[DFT-r2SCAN] F_O defect in a-In-Ga-Zn-O with a cation ratio of In:Ga:Zn = 2:1:1, at an O site with original In–O bond lengths of 2.02, 2.06 and 2.12 Å, E_F at the CBM, referenced to ½F2 and ½O2 (remark: a learned potential made the glass; not checked against measurements; one site in one model; in a larger cell the conduction band may take its electrons; the ion has left its site, so it's more like an interstitial near a neutral vacancy): E_f (q = -1) = -0.04 eV
[HSE06 (relaxed in HSE06)] nitrogen incorporated in place of oxygen in the amorphous InGaZnO4 network, relative to half a molecule each of N2 and O2, electron chemical potential at the CBM, O site with original nearest neighbours Ga at 1.85, 1.86 Å and Zn at 2.11 Å (remark: a learned potential made the glass; not checked against measurements, and a related check on crystals missed; one site in one model; includes a lasting rearrangement of the glass): E_f (q = +1) = 5.21 eV
[RPBE//rev-vdW-DF2] CHNC(CH3)NC adsorbed on the Ru(0001) surface (remark: the same calculation in rev-vdW-DF2 missed its lab check): ΔE_form with CH4, NH3 and H2 gases as the energy reference = 6.14 eV
[r2SCAN+rVV10//rev-vdW-DF2] CH2CHCH adsorbed on Al/Ni-terminated NiAl(110) precovered with 6.4 Al(CH3) per nm², 0.94 nm² cell (remark: the same calculation in rev-vdW-DF2 missed its lab check on clean surfaces; the layer rearranges into a higher form than its reference, and a lower one may exist; an adsorbed state may be short-lived): formation energy relative to CH4(g) and H2(g) = 4.79 eV, adsorption energy relative to that on the clean surface (positive = destabilized) = 1.21 eV
[RPBE//rev-vdW-DF2] PH adsorbate on Si-terminated RhSi(011) with the MnP structure (lattice axes b < a < c) (remark: the same calculation in rev-vdW-DF2 missed its lab check): formation energy relative to PH3(g) and H2(g) = -0.57 eV
[RPBE//rev-vdW-DF2] SiH2Cl adsorbed on Si-terminated ZrSi2(021) (axes c < a < b) (remark: the same calculation in rev-vdW-DF2 missed its lab check): ΔE_form with SiH4, HCl and H2 gases as the energy reference = -1.25 eV
[rev-vdW-DF2] Mo((CH3)3CN)2N adsorbed on Mo/N-terminated β-Mo2N(001) (remark: this method missed its lab check; the program warned about an electronic state): formation energy relative to Mo(s), CH4(g), NH3(g) and H2(g) = 3.47 eV
[HISS] nitrogen vacancy (V_N) in the vicinity of the Al2O3/GaN(0001) interface, 1.5 Å into the GaN from interface 1, the Ga face, (0001), of GaN against Al2O3, at a site bonded to 4 Ga, Fermi level at the VBM of GaN, against N2 molecules (remark: one site in one model; not converged with the cell's size; not checked against measurements): E_f (q = -2) = 12.55 eV, E_f (q = -3) = 16.97 eV